First-principles data

crystal & functional & remark & result \\
\hline
Al-terminated LiAlO2 (101)/In (101) interface & r2SCAN+rVV10 & this method failed a lab check: a work of adhesion's change between two substrates & ideal work of separation (W_sep) 0.890 J/m2; W_adh (upper limit 2 × metal surface energy) 0.891 J/m2; contact angle θ 43.5 degrees \\
Ti3AlC2 (0001) on top of LaYO3 (110) & r2SCAN+rVV10 & this method failed a lab check: work of separation & separation work 2.26 J/m2 \\
RuB2 (110) on top of MgGeAs2 (110) & r2SCAN+rVV10 & this method failed a lab check: work of separation & separation work 1.80 J/m2 \\
C2/m TiO(201) on Fm-3m TiN(100), fit 2 & r2SCAN+rVV10 & - & separation work 2.34 J/m2; shortest interatomic distance across the interface 2.01 Å; ΔΦ (TiO relative to TiN) 0.207 eV \\